DFT results

Substitutional Au on the Zn site in tetragonal CaZnIn5 [P4/mmm] (sublattice concentration 1/4) was studied in PBEsol, where its mean density of states in a window of roughly ±0.4 eV centred on EF equals 0.428 states/eV per atom.

Within vdW-DF-cx, a neutral missing Sn atom (next to 2 Si and 2 Sn) in triclinic ordered Sn0.5Ge0.125Si0.375 [P1] (supercell size: 32 atoms) is found to have a mean density of states in a window of roughly ±0.4 eV centred on EF of 0.203 states/eV per atom.

cubic TlPdF3 [Pm-3m] was studied in HISS, where its mean density of states in a window of roughly ±0.4 eV centred on EF equals 0.228 states/eV per atom.

Within PBEsol, tetragonal Co9B2Ge4 [I-42m] is found to have a mean density of states in a window of roughly ±0.4 eV centred on EF of 0.877 states/eV per atom, a near-EF spin polarization of -19.16 % and a maximum local spin moment of 0.466 Bohr magnetons.

Within HSE12s, Bi substituting for Sn (next to 6 Pd and 3 Pt) in PdPtSn [P-62m] (1 in 9) is found to have a mean density of states in a window of roughly ±0.4 eV centred on EF of 0.194 states/eV per atom.

Within BEEF-vdW, substitutional Pb on the In site in tetragonal Hf2Au2In [P4_2/mnm] (sublattice concentration 1/8) is found to have a mean density of states in a window of roughly ±0.4 eV centred on EF of 0.586 states/eV per atom.

Within r2SCAN+SOC, substitutional Hf on the Ti site (14-fold site) in tetragonal Ti4Ru5Al [P4/mmm] (doped with 25% hafnium) is found to have a mean density of states in a window of roughly ±0.4 eV centred on EF of 0.264 states/eV per atom.

Within r²SCAN, substitutional Ni on the Fe site in cubic Ta2CrFe [Fm-3m] (sublattice concentration 1/8) (remark: doubtful) is found to have a mean density of states in a window of roughly ±0.4 eV centred on EF of 0.509 states/eV per atom, a near-EF spin polarization of 22.61 %, a net μ_spin per cell of 2.201 Bohr magnetons and a maximum local spin moment of 0.808 Bohr magnetons.